Computed values

[rev-vdW-DF2] bare La2O3(0001) in its hexagonal phase, band of the La-O stretch of O bonded to La and Mo (mixed with the antisymmetric La-O stretch of O bonded to three La and Mo; the lower in wavenumber of 2 such; 2 modes per cell) at the reacting site after the step MoO2Cl2 → MoO2Cl* + Cl*, lateral cell size 1.2 nm² (remark: the product may have lower forms): mean length of the stretching bonds = 2.435 Å
[r2SCAN ΔSCF] amorphous Al2O3 between W(110) electrodes with 6.2 more O per nm², O atom (bonded to 3 Al at 1.82 to 1.88 Å; 2.8 Å from the defect's centre; 3.3 Å into the amorphous Al2O3 from the electrode's outer plane) at interstitial O (1.3 Å outside the electrode's outer plane) in a stack (remark: atoms' shifts narrowly missed their lab check; one small model of the interface; the stack has a lower, rebuilt form; the shift's zero is unsure by a few tenths of an eV): core-level O 1s binding-energy shift (relative to the mean line 3 to 5.5 Å from the metal in the amorphous Al2O3 without the defect) = -0.43 eV